Calculated properties

orthorhombic WReO₆ in Cmmm, #65 | revTPSS | computed band gap 0.00 eV
tetragonal Pb₂RuMnO₆ in I4/m, #87 | PBE+U | maximum site-projected spin moment 3.970 Bohr magnetons
tetragonal Sc₃Si₂N₃O₄ in I4̄m2, #119, at a pressure of 2.5 GPa | PBEsol | atomic volume 9.3 Å³/atom
Ge3Si3N8 in Pm, +0.8% biaxial strain in the (001) plane | HSE06@PBE | computed band gap 4.75 eV
rhombohedral PtCu₅Al₂ in R3̄m, #166 | EAM (force field) | incompressibility 98 GPa
orthorhombic NbW₆ in Fmmm, #69, uniaxially strained by -2% along [100] | GFN1-xTB (tight binding) | strain energy E_s 5.146 meV/atom | stress along the uniaxial loading direction (positive for tension) -5.163 GPa
hexagonal ordered Ta₀.₅Nb₀.₅C in P6̄, #174, (0001) biaxial strain, ε_∥ = +2.4%, ε_⊥ = 0 | r2SCAN | mean nearest-neighbour distance 2.195 Å | distance from tantalum to the closest atom in its first coordination shell 2.221 Å | distance from Ta to its farthest first-shell neighbor 2.252 Å
Zr2N2S in P63/mmc, -3% uniaxial strain along [1-100] | LDA | mean ε_trans 1.071 %
cubic Ni₇Pd in Fm3̄m, #225 | EAM (force field) | atomic volume 11.5 Å³/atom
NaCaIn3P4 in P-43m | HSEsol | computed smallest valence-to-conduction band gap at the same k-point 1.071 eV
orthorhombic ordered Ge₀.₅Si₀.₅O₂ in Cmmm, #65, at the lattice parameters of SnSiO₄ | PBE (remark: doubtful) | mean high-frequency relative permittivity 4.881
W2MoTe2SSe3, sheet | PBE (remark: doubtful) | conduction band minimum below the vacuum level 3.57 eV
tetragonal titanium digermanide in I4/mmm, #139 | r²SCAN+rVV10 (remark: doubtful: it includes the strain energy of another functional's geometry) | relative energy E_rel (reference: Fddd structure) 189.5 meV/atom
monoclinic Hg₃Bi₂S₂Cl₈ in C2/m, #12 | r²SCAN+rVV10 | E_form -0.93 eV/atom
TaNbO5 in I4mm, at 8 GPa | HSE06@PBE | computed band gap 3.33 eV
cubic zirconium diselenide in Fm3̄m, #225 | SCAN | ⟨v_F⟩ 3.339 10⁵ m/s